[LAK on r²SCAN geometries] amorphous InGaZnO4, Ga atom (neighbours O at 1.84, 1.84 and 1.87 Å; nearest metal Zn at 2.85 Å; 1.67 Å from the defect) with the most spin in its sphere at an O vacancy (charge +1; the missing O was bonded to 1 In, 1 Ga and 1 Zn; nearest metals Ga at 1.7 Å, Zn at 2.1 Å, In at 2.2 Å, Zn at 2.8 Å and Zn at 3.0 Å) (remark: not checked against measurements; a learned potential made the glass; the isotropic part lacks core polarization; this form is never the stable one in HSE06): ⁶⁹Ga isotropic HFC constant = 1684 MHz, principal value of A(⁶⁹Ga) with the smallest magnitude = 1612 MHz, intermediate-magnitude principal value of the ⁶⁹Ga hyperfine tensor = 1613 MHz, principal value of A(⁶⁹Ga) with the largest magnitude = 1827 MHz
[LAK on r²SCAN geometries] amorphous Ga-Zn oxide (Ga:Zn = 5:1), Ga atom (neighbours O at 1.82, 1.85, 1.93 and 2.12 Å; nearest metal Ga at 2.78 Å; 1.74 Å from the defect) with the most spin in its sphere at an O vacancy (charge +1; the missing O was bonded to 2 Ga and 1 Zn; nearest metals Ga at 1.6 Å, Ga at 1.7 Å, Zn at 2.2 Å, Ga at 2.9 Å and Ga at 3.2 Å) (remark: not checked against measurements; a learned potential made the glass; the isotropic part lacks core polarization; this form is never the stable one in HSE06): ⁶⁹Ga isotropic HFC constant = 1249 MHz, principal value of A(⁶⁹Ga) with the smallest magnitude = 1202 MHz, intermediate-magnitude principal value of the ⁶⁹Ga hyperfine tensor = 1206 MHz, principal value of A(⁶⁹Ga) with the largest magnitude = 1339 MHz
[HSE06 on r²SCAN geometries] a-Ga₂O₃, Ga atom (neighbours O at 1.85, 1.89, 1.93 and 1.97 Å; nearest metal Ga at 2.87 Å; 2.0 Å from the defect) at an O vacancy (charge +1; the missing O was bonded to 3 Ga; nearest metals Ga at 1.7 Å, Ga at 2.0 Å, Ga at 2.3 Å, Ga at 3.1 Å and Ga at 3.6 Å) (remark: not checked against measurements; a learned potential made the glass; this method's Ga and In couplings were 30 to 70% too small in two measured radicals; the isotropic part lacks core polarization; this form is never the stable one in HSE06): ⁶⁹Ga isotropic HFC constant = 238 MHz, principal value of A(⁶⁹Ga) with the smallest magnitude = 220 MHz, intermediate-magnitude principal value of the ⁶⁹Ga hyperfine tensor = 223 MHz, principal value of A(⁶⁹Ga) with the largest magnitude = 271 MHz
[LAK on r²SCAN geometries] amorphous In-Ga mixed oxide with a molar In-to-Ga ratio of 1:5, Ga atom (neighbours O at 1.83, 1.85, 1.88 and 1.90 Å; nearest metal Ga at 3.05 Å; 4.72 Å from the defect) at an O vacancy (charge +1; the missing O was bonded to 3 Ga; nearest metals Ga at 1.7 Å, Ga at 1.9 Å, Ga at 2.3 Å, In at 3.5 Å and Ga at 3.7 Å) (remark: not checked against measurements; a learned potential made the glass; the isotropic part lacks core polarization; this form is never the stable one in HSE06): ⁶⁹Ga isotropic HFC constant = 37.4 MHz, principal value of A(⁶⁹Ga) with the smallest magnitude = 34.7 MHz, intermediate-magnitude principal value of the ⁶⁹Ga hyperfine tensor = 34.9 MHz, principal value of A(⁶⁹Ga) with the largest magnitude = 42.5 MHz
[LAK on r²SCAN geometries] amorphous In-Ga-Zn oxide (In:Ga:Zn = 1:1:2), Ga atom (neighbours O at 1.81, 1.82 and 1.85 Å; nearest metal Zn at 3.08 Å; 2.2 Å from the defect) at an O vacancy (charge +1; the missing O was bonded to 2 Ga and 1 Zn; nearest metals Ga at 1.7 Å, Ga at 2.2 Å, Ga at 3.1 Å, Zn at 3.3 Å and Zn at 3.4 Å) (remark: not checked against measurements; a learned potential made the glass; the isotropic part lacks core polarization; this form is never the stable one in HSE06): ⁶⁹Ga isotropic HFC constant = 625 MHz, principal value of A(⁶⁹Ga) with the smallest magnitude = 584 MHz, intermediate-magnitude principal value of the ⁶⁹Ga hyperfine tensor = 586 MHz, principal value of A(⁶⁹Ga) with the largest magnitude = 705 MHz
[HSE06 on r²SCAN geometries] amorphous Ga-Zn oxide (Ga:Zn = 1:1), Ga atom (neighbours O at 1.84, 1.85, 1.89 and 1.92 Å; nearest metal Ga at 3.14 Å; 4.67 Å from the defect) at an O vacancy (charge +1; the missing O was bonded to 2 Ga and 1 Zn; nearest metals Ga at 1.9 Å, Zn at 1.9 Å, Ga at 2.5 Å, Zn at 3.0 Å and Ga at 3.4 Å) (remark: not checked against measurements; a learned potential made the glass; this method's Ga and In couplings were 30 to 70% too small in two measured radicals; the isotropic part lacks core polarization; this form is never the stable one in HSE06): ⁶⁹Ga isotropic HFC constant = 22.8 MHz, principal value of A(⁶⁹Ga) with the smallest magnitude = 20.9 MHz, intermediate-magnitude principal value of the ⁶⁹Ga hyperfine tensor = 20.9 MHz, principal value of A(⁶⁹Ga) with the largest magnitude = 26.6 MHz
[HSE06 on r²SCAN geometries] a-InGaZnO (In:Ga:Zn = 1:3:2), Ga atom (neighbours O at 1.81, 1.86 and 1.87 Å; H at 1.69 Å; nearest metal Ga at 2.84 Å; 1.69 Å from the defect) at an O vacancy holding one H (charge 0; as H on metal; the missing O was bonded to 2 Ga and 1 Zn; nearest metals Ga at 1.7 Å, Ga at 1.8 Å, Zn at 2.0 Å, Ga at 3.5 Å and Zn at 3.6 Å) (remark: not checked against measurements; a learned potential made the glass; this method's Ga and In couplings were 30 to 70% too small in two measured radicals; the isotropic part lacks core polarization; this form is never the stable one in HSE06): ⁶⁹Ga isotropic HFC constant = -87.0 MHz, principal value of A(⁶⁹Ga) with the smallest magnitude = -65.0 MHz, intermediate-magnitude principal value of the ⁶⁹Ga hyperfine tensor = -95.0 MHz, principal value of A(⁶⁹Ga) with the largest magnitude = -100 MHz
[HSE06 on r²SCAN geometries] amorphous In-Ga mixed oxide with a molar In-to-Ga ratio of 1:2, Ga atom (neighbours O at 1.83, 1.84 and 1.90 Å; H at 1.79 Å; nearest metal Ga at 2.97 Å; 1.79 Å from the defect) with the most spin in its sphere at an O vacancy holding two H (charge +1; as H2; the missing O was bonded to 4 Ga; nearest metals Ga at 1.9 Å, Ga at 2.2 Å, Ga at 2.3 Å, Ga at 2.3 Å and Ga at 3.3 Å) (remark: not checked against measurements; a learned potential made the glass; this method's Ga and In couplings were 30 to 70% too small in two measured radicals; the isotropic part lacks core polarization; this form is never the stable one in HSE06): ⁶⁹Ga isotropic HFC constant = 1757 MHz, principal value of A(⁶⁹Ga) with the smallest magnitude = 1689 MHz, intermediate-magnitude principal value of the ⁶⁹Ga hyperfine tensor = 1692 MHz, principal value of A(⁶⁹Ga) with the largest magnitude = 1890 MHz
[r²SCAN] amorphous Ga-Zn mixed oxide with a molar Ga-to-Zn ratio of 2:1, Ga atom (neighbours O at 1.83, 1.87, 1.89 and 1.96 Å; nearest metal Zn at 2.76 Å; 1.63 Å from the defect) at an O vacancy (charge +1; the missing O was bonded to 3 Ga; nearest metals Ga at 1.6 Å, Ga at 1.8 Å, Ga at 1.9 Å, Ga at 3.3 Å and Zn at 3.5 Å) (remark: not checked against measurements; a learned potential made the glass; it may ionize in a larger cell; this method's Ga and In couplings were 30 to 70% too small in two measured radicals; the isotropic part lacks core polarization; this form is never the stable one in HSE06): ⁶⁹Ga isotropic HFC constant = 467 MHz, principal value of A(⁶⁹Ga) with the smallest magnitude = 447 MHz, intermediate-magnitude principal value of the ⁶⁹Ga hyperfine tensor = 450 MHz, principal value of A(⁶⁹Ga) with the largest magnitude = 504 MHz
[HSE06 on r²SCAN geometries] a-InGaZnO (In:Ga:Zn = 1:4:1), Ga atom (neighbours O at 1.86, 1.87, 2.00 and 2.09 Å; nearest metal Ga at 3.01 Å; 1.81 Å from the defect) with the most spin in its sphere at an O vacancy (charge +1; the missing O was bonded to 3 Ga; nearest metals Ga at 1.8 Å, Ga at 2.0 Å, Ga at 2.2 Å, Ga at 3.1 Å and Zn at 3.1 Å) (remark: not checked against measurements; a learned potential made the glass; it may ionize in a larger cell; this method's Ga and In couplings were 30 to 70% too small in two measured radicals; the isotropic part lacks core polarization; this form is never the stable one in HSE06): ⁶⁹Ga isotropic HFC constant = 2403 MHz, principal value of A(⁶⁹Ga) with the smallest magnitude = 2351 MHz, intermediate-magnitude principal value of the ⁶⁹Ga hyperfine tensor = 2354 MHz, principal value of A(⁶⁹Ga) with the largest magnitude = 2504 MHz
[HSE06 on r²SCAN geometries] a-InGaZnO (In:Ga:Zn = 3:1:1), Ga atom (neighbours O at 1.86, 1.93, 1.96 and 2.04 Å; nearest metal Zn at 2.90 Å; 1.7 Å from the defect) at an O vacancy (charge +1; the missing O was bonded to 3 In and 1 Ga; nearest metals Ga at 1.7 Å, In at 2.2 Å, In at 2.5 Å, In at 2.9 Å and In at 3.4 Å) (remark: not checked against measurements; a learned potential made the glass; this method's Ga and In couplings were 30 to 70% too small in two measured radicals; the isotropic part lacks core polarization; this form is never the stable one in HSE06): ⁶⁹Ga isotropic HFC constant = 760 MHz, principal value of A(⁶⁹Ga) with the smallest magnitude = 720 MHz, intermediate-magnitude principal value of the ⁶⁹Ga hyperfine tensor = 721 MHz, principal value of A(⁶⁹Ga) with the largest magnitude = 838 MHz
[HSE06 on r²SCAN geometries] amorphous In-Ga-Zn oxide (In:Ga:Zn = 1:3:6), Ga atom (neighbours O at 1.84, 1.85 and 1.93 Å; nearest metal Zn at 2.97 Å; 1.85 Å from the defect) with the most spin in its sphere at an O vacancy (charge +1; the missing O was bonded to 2 Ga and 2 Zn; nearest metals Ga at 1.9 Å, Zn at 2.4 Å, Zn at 2.4 Å, Ga at 2.7 Å and Ga at 3.5 Å) (remark: not checked against measurements; a learned potential made the glass; this method's Ga and In couplings were 30 to 70% too small in two measured radicals; the isotropic part lacks core polarization; this form is never the stable one in HSE06): ⁶⁹Ga isotropic HFC constant = 2535 MHz, principal value of A(⁶⁹Ga) with the smallest magnitude = 2459 MHz, intermediate-magnitude principal value of the ⁶⁹Ga hyperfine tensor = 2460 MHz, principal value of A(⁶⁹Ga) with the largest magnitude = 2686 MHz
[LAK on r²SCAN geometries] a-InGaZnO (In:Ga:Zn = 1:2:1), Ga atom (neighbours O at 1.80, 1.88, 1.88 and 1.89 Å; nearest metal Ga at 2.90 Å; 2.35 Å from the defect) at an O vacancy holding two H (charge +1; as H2; the missing O was bonded to 2 In, 1 Ga and 1 Zn; nearest metals Zn at 2.3 Å, In at 2.3 Å, In at 2.5 Å, Ga at 2.5 Å and In at 3.3 Å) (remark: not checked against measurements; a learned potential made the glass; the isotropic part lacks core polarization; this form is never the stable one in HSE06): ⁶⁹Ga isotropic HFC constant = 54.6 MHz, principal value of A(⁶⁹Ga) with the smallest magnitude = 48.8 MHz, intermediate-magnitude principal value of the ⁶⁹Ga hyperfine tensor = 49.8 MHz, principal value of A(⁶⁹Ga) with the largest magnitude = 65.1 MHz
[HSE06 on r²SCAN geometries] a-InGaZnO (In:Ga:Zn = 4:1:1), Ga atom (neighbours O at 1.78, 1.84, 1.85 and 1.87 Å; nearest metal Zn at 2.70 Å; 2.51 Å from the defect) at interstitial H (charge 0; as H on metal; nearest metals Zn at 1.8 Å, Zn at 2.3 Å, Zn at 2.3 Å, Ga at 2.3 Å and Ga at 2.5 Å) (remark: a learned potential made the glass; the structure isn't a minimum in HSE06; this method's Ga and In couplings were 30 to 70% too small in two measured radicals; the isotropic part lacks core polarization; this form is never the stable one in HSE06): ⁶⁹Ga isotropic HFC constant = -36.9 MHz, principal value of A(⁶⁹Ga) with the smallest magnitude = -36.0 MHz, intermediate-magnitude principal value of the ⁶⁹Ga hyperfine tensor = -36.4 MHz, principal value of A(⁶⁹Ga) with the largest magnitude = -38.3 MHz
[LAK on r²SCAN geometries] a-InGaZnO (In:Ga:Zn = 2:3:1), Ga atom (neighbours O at 1.82, 1.83 and 1.86 Å; nearest metal Ga at 3.03 Å; 1.84 Å from the defect) with the most spin in its sphere at an O vacancy (charge +1; the missing O was bonded to 1 In and 2 Ga; nearest metals Ga at 1.8 Å, In at 1.9 Å, Ga at 2.8 Å, Ga at 3.2 Å and Ga at 3.6 Å) (remark: not checked against measurements; a learned potential made the glass; the isotropic part lacks core polarization; this form is never the stable one in HSE06): ⁶⁹Ga isotropic HFC constant = 1106 MHz, principal value of A(⁶⁹Ga) with the smallest magnitude = 1046 MHz, intermediate-magnitude principal value of the ⁶⁹Ga hyperfine tensor = 1047 MHz, principal value of A(⁶⁹Ga) with the largest magnitude = 1226 MHz
[LAK on r²SCAN geometries] a-InGaZnO (In:Ga:Zn = 3:2:1), Ga atom (neighbours O at 1.84, 1.84 and 1.86 Å; nearest metal In at 2.87 Å; 1.82 Å from the defect) with the most spin in its sphere at an O vacancy (charge +1; the missing O was bonded to 3 In and 1 Ga; nearest metals Ga at 1.8 Å, In at 2.3 Å, In at 2.6 Å, In at 2.7 Å and In at 3.7 Å) (remark: not checked against measurements; a learned potential made the glass; the isotropic part lacks core polarization; this form is never the stable one in HSE06): ⁶⁹Ga isotropic HFC constant = 1891 MHz, principal value of A(⁶⁹Ga) with the smallest magnitude = 1826 MHz, intermediate-magnitude principal value of the ⁶⁹Ga hyperfine tensor = 1827 MHz, principal value of A(⁶⁹Ga) with the largest magnitude = 2020 MHz
[r²SCAN] a-InGaZnO (In:Ga:Zn = 1:1:4), Ga atom (neighbours O at 1.84, 1.90 and 1.94 Å; nearest metal Zn at 2.76 Å; 1.66 Å from the defect) with the most spin in its sphere at an O vacancy (charge +1; the missing O was bonded to 1 Ga and 3 Zn; nearest metals Ga at 1.7 Å, Zn at 1.7 Å, Zn at 2.2 Å, Zn at 2.6 Å and Zn at 2.9 Å) (remark: not checked against measurements; a learned potential made the glass; this method's Ga and In couplings were 30 to 70% too small in two measured radicals; the isotropic part lacks core polarization; this form is never the stable one in HSE06): ⁶⁹Ga isotropic HFC constant = 2328 MHz, principal value of A(⁶⁹Ga) with the smallest magnitude = 2251 MHz, intermediate-magnitude principal value of the ⁶⁹Ga hyperfine tensor = 2253 MHz, principal value of A(⁶⁹Ga) with the largest magnitude = 2481 MHz